Simulation summary

At the PET-OMAD-S+D3(BJ) (machine-learned potential) level, MgHgSi2P4 [I-4, No. 82] shows a ΔHf of -0.24 eV atom⁻¹.
At the r2SCAN+SOC level, TaAu5 [P4/mmm] (remark: doubtful: it includes the strain energy of another functional's geometry) shows a ΔHf of -0.06 eV atom⁻¹.